Simulation summary

## ordered Ge$_{0.3125}$Si$_{0.6875}$ [Pm], +2% biaxial strain parallel to (010), zero out-of-plane strain
Tersoff (force field) results
E$_{strain}$: 10.97 meV atom⁻¹
mean in-plane stress (negative in compression): 4.028 GPa

## Al2GaP2As [P3m1], +2% uniaxial strain along [11-20]
GGA-PBE results
E$_{strain}$: 3.090 meV atom⁻¹
uniaxial tensile stress (negative in compression): 2.299 GPa

## Nb$_{2}$CN [P4/mmm]
r²SCAN results
cell volume per atom: 11 Å3/atom

## SrHfH$_{6}$ [C2/m]
PET-MAD-S 1.6 (machine-learned potential) results
cell volume per atom: 9 Å3/atom